* O-site vacancy in amorphous quaternary In–Ga–Zn–O, In:Ga:Zn = 3:2:1, average for O sites with 2 In, 1 Ga and 1 Zn nearest neighbors: r2SCAN (remark: a learned potential made the glass; not checked against measurements) energy relative to the average O site (charge +2) -0.12 eV
* H_i in a-In-Ga-O (In:Ga = 3:1), mean over O sites coordinated by 3 In and 1 Ga: r2SCAN (remark: a learned potential made the glass; not checked against measurements) energy relative to the average O site (charge +1) 0.20 eV
* interstitial H in amorphous In-Ga-Zn oxide (In:Ga:Zn = 2:1:2), mean over O sites bonded to 2 In + 1 Zn: r2SCAN (remark: a learned potential made the glass; not checked against measurements) energy relative to the average O site (charge +1) -0.42 eV
* H_i in a-InGaZnO4, average for O sites with 3 In nearest neighbors: r2SCAN (remark: a learned potential made the glass; not checked against measurements) energy relative to the average O site (charge +1) -0.29 eV
* H at an interstitial site in amorphous In-Ga-Zn oxide (In:Ga:Zn = 1:1:4 at. ratio), mean over O sites coordinated by 2 Ga and 2 Zn: r2SCAN (remark: a learned potential made the glass; not checked against measurements) energy relative to the average O site (charge +1) 0.51 eV
* O-vacancy defect in an a-Ga-Zn-O film composition of Ga:Zn = 1:2 (atomic), average for O sites with 3 Zn nearest neighbors: r2SCAN (remark: a learned potential made the glass; not checked against measurements) energy relative to the average O site (charge +2) -0.38 eV
* O-vacancy defect in an a-In-Zn-O film composition of In:Zn = 1:5 (atomic), average for O sites with 4 Zn nearest neighbors: r2SCAN (remark: a learned potential made the glass; not checked against measurements) energy relative to the average O site (charge +2) -0.04 eV
* H_i in a-In-Ga-O (In:Ga = 2:1), average for O sites with 4 In nearest neighbors: r2SCAN (remark: a learned potential made the glass; not checked against measurements) energy relative to the average O site (charge +1) 0.09 eV
* H at an interstitial site in amorphous In-Ga-Zn oxide (In:Ga:Zn = 1:3:2 at. ratio), mean over O sites coordinated by 2 In and 1 Zn: r2SCAN (remark: a learned potential made the glass; not checked against measurements) energy relative to the average O site (charge +1) -0.45 eV
* O-site vacancy in amorphous quaternary In–Ga–Zn–O, In:Ga:Zn = 5:1:3, mean over O sites coordinated by 1 In and 2 Ga: r2SCAN (remark: a learned potential made the glass; not checked against measurements) energy relative to the average O site (charge +2) 0.54 eV
* O-site vacancy in amorphous quaternary In–Ga–Zn–O, In:Ga:Zn = 1:1:2, mean over O sites coordinated by 2 In and 1 Zn: r2SCAN (remark: a learned potential made the glass; not checked against measurements) energy relative to the average O site (charge +2) -0.25 eV
* O-vacancy defect in an a-Ga-Zn-O film composition of Ga:Zn = 5:1 (atomic), average for O sites with 3 Ga nearest neighbors: r2SCAN (remark: a learned potential made the glass; not checked against measurements) energy relative to the average O site (charge +2) 0.02 eV
* O-site vacancy in amorphous quaternary In–Ga–Zn–O, In:Ga:Zn = 2:3:1, mean over O sites coordinated by 1 Ga and 2 Zn: r2SCAN (remark: a learned potential made the glass; not checked against measurements) energy relative to the average O site (charge +2) 0.04 eV
* H at an interstitial site in amorphous In-Ga-Zn oxide (In:Ga:Zn = 3:1:2 at. ratio), mean over O sites coordinated by 3 In and 1 Zn: r2SCAN (remark: a learned potential made the glass; not checked against measurements) energy relative to the average O site (charge +1) 0.05 eV
* H at an interstitial site in amorphous In-Ga-Zn oxide (In:Ga:Zn = 2:1:3 at. ratio), mean over O sites coordinated by 2 In and 1 Ga: r2SCAN (remark: a learned potential made the glass; not checked against measurements) energy relative to the average O site (charge +1) -0.10 eV
* H_i in a-In-Zn-O (In:Zn = 1:1), average for O sites with 4 In nearest neighbors: r2SCAN (remark: a learned potential made the glass; not checked against measurements) energy relative to the average O site (charge +1) 0.10 eV